Simulation summary

HfCo2 [Fd-3m], at 3 GPa by PET-OMAD-S (machine-learned potential) -> lowest optical-branch frequency at the BZ center (negative for an imaginary mode) 113.7 cm-1
ordered Cd0.5Hg0.5Se [No. 160] by PBEsol -> lowest optical-branch frequency at the BZ center (negative for an imaginary mode) 26.43 cm-1
ZrTe2, 2D slab by r²SCAN -> lowest optical-branch frequency at the BZ center (negative for an imaginary mode) 100.9 cm-1
CdSnP2 [No. 160] by PET-OMAD-S (machine-learned potential) -> lowest optical-branch frequency at the BZ center (negative for an imaginary mode) 48.92 cm-1
ZnSnO2 [No. 74] by PBE+D3(BJ) -> lowest optical-branch frequency at the BZ center (negative for an imaginary mode) -101.1 cm-1
GeTiCSn [No. 25] by PET-OMat-S (machine-learned potential) -> lowest optical-branch frequency at the BZ center (negative for an imaginary mode) 47.96 cm-1
C15 TiCo2 [No. 227] by PBEsol -> lowest optical-branch frequency at the BZ center (negative for an imaginary mode) -29.94 cm-1
MoSe2, 2D slab, -1.2% in-plane uniaxial strain perpendicular to the shortest lattice vector by Stillinger-Weber (force field) -> lowest optical-branch frequency at the BZ center (negative for an imaginary mode) 166.6 cm-1